First-principles data

CoO4P (C2221, no. 20) | r2SCAN+U | average partial charge on cobalt by Bader partitioning: 1.79 e | average partial charge on phosphorus by Bader partitioning: 3.89 e | average partial charge on oxygen by Bader partitioning: -1.42 e
InN2Ti3 (P63/mmc, no. 194) | r²SCAN | average partial charge on indium by Bader partitioning: -0.85 e | average partial charge on titanium by Bader partitioning: 1.54 e | average partial charge on nitrogen by Bader partitioning: -1.88 e
FeNiAs6 (C2/m) | r²SCAN | average partial charge on iron by Bader partitioning: 0.25 e | average partial charge on nickel by Bader partitioning: 0.09 e | average partial charge on arsenic by Bader partitioning: -0.06 e
Mg4SiTe6 (Cc, no. 9) | r2SCAN+rVV10 | average partial charge on magnesium by Bader partitioning: 1.61 e | average partial charge on silicon by Bader partitioning: 1.04 e | average partial charge on tellurium by Bader partitioning: -1.24 e
Cu2MgY2 (P4/mbm, no. 127) | r²SCAN | average partial charge on yttrium by Bader partitioning: 1.50 e | average partial charge on magnesium by Bader partitioning: 0.89 e | average partial charge on copper by Bader partitioning: -1.94 e
Te2Zr (C2/m, no. 12) | r2SCAN+rVV10 | average partial charge on zirconium by Bader partitioning: 1.60 e | average partial charge on tellurium by Bader partitioning: -0.80 e
Cs3LaDy2Se6 (C2/m) | r2SCAN+rVV10 | average partial charge on cesium by Bader partitioning: 0.77 e | average partial charge on lanthanum by Bader partitioning: 1.86 e | average partial charge on dysprosium by Bader partitioning: 1.90 e | average partial charge on selenium by Bader partitioning: -1.33 e
Rb2YAcS4 (P2/m) | r2SCAN+rVV10 | average partial charge on rubidium by Bader partitioning: 0.80 e | average partial charge on yttrium by Bader partitioning: 2.05 e | average partial charge on actinium by Bader partitioning: 2.05 e | average partial charge on sulfur by Bader partitioning: -1.43 e